DFT results

compound; space group; system; method; remark; electron work function [eV]
Ag4Cu (100); #12; 9.4 Å film; HSE06; doubtful: the k-mesh, or the interpolation on it, may be too coarse; 4.0
NiPt2Ru3 (11-20); #156; 6.8 Å film; HISS; -; 4.7
BaPtSiSr; -; (11-20) thin film, about 11 Å thick (on the ordered crystal's own axes); r2SCAN; -; 2.6
SSeTa; -; two-dimensional (2D) nanosheet; LDA; doubtful; 6.0